Task: estimate the DFT (r2SCAN) result for a Ga atom (bonded to 4 O; to 5 O without the defect; 3.48 Å from the defect) at an O vacancy (charge +2; the missing O was bonded to 3 Ga; nearest metals Ga at 2.4 Å, Ga at 2.5 Å, Ga at 2.6 Å, Ga at 2.8 Å and Zn at 3.0 Å) in amorphous gallium zinc oxide with an atomic Ga:Zn ratio of 2:1 (remark: not checked against measurements; a learned potential made the glass; includes a lasting rearrangement of the glass; without the cell's charged background, about 0.2 eV higher per unit of positive charge; with the core hole its sign may differ).
Answer: initial-state Ga 1s binding-energy shift (relative to its element's mean in the defect-free film) -0.17 eV and initial-state Ga 1s binding-energy shift (relative to the same atom without the defect) 0.00 eV